Calculated properties

## gallium nitride (GaN), substitutional Sn impurity at the Ga site next to a substitutional Mn impurity at the Ga site, charge 0, spin 5/2, about C1 symmetry, nucleus: Ga with 4 N at 1.90 to 1.98 Å, 3.23 Å from the atom with the most spin, the higher in isotropic coupling's size of 2 such
r²SCAN on HSE06 geometries results
remark: the isotropic part lacks core polarization; in a test radical the isotropic part was over 25% off the all-electron value
⁶⁹Ga isotropic hyperfine coupling: 12.3 MHz
b(⁶⁹Ga) (axial hf term, A∥ = a + 2b): 0.60 MHz